crystal & system & theory & remark & result \\
\hline
clean (0001) surface of cobalt & surface Co atom (bonded to 9 Co, and to 2 C of the adsorbate; 0.2 Å above the adsorbate-free surface's top heavy atom) beside reacted EtI (split into C2H5 (on Co) and I (on Co)), θ = 1.19 nm⁻² & PBEsol ΔSCF on r²SCAN+rVV10 geometries & its lab check passed, but had no case like this; other products may be lower; about the mean of a spin-split line & ΔBE(Co 2p3/2) vs. the substrate peak -0.12 eV \\
adsorbate-free (111) surface of CoSi$_2$ with Si/Co/Si as its top three atomic layers & surface Co atom (bonded to 7 Si, and to Zr of the adsorbate; 0.6 Å below the adsorbate-free surface's top heavy atom; one of 3 alike) beside reacted ZrCl4 (split into Cl3Zr (on Co and Si) and Cl (on Co and Si)), θ = 0.91 nm⁻² & r²SCAN ΔSCF on r²SCAN+rVV10 geometries & its lab check passed, but had no case like this; other products may be lower & ΔBE(Co 2p3/2) vs. the substrate peak -0.13 eV; initial-state part of BE(Co 2p3/2) − BE(substrate Co 2p3/2) 0.02 eV; final-state relaxation term in BE(Co 2p3/2) − BE(substrate Co 2p3/2) -0.15 eV \\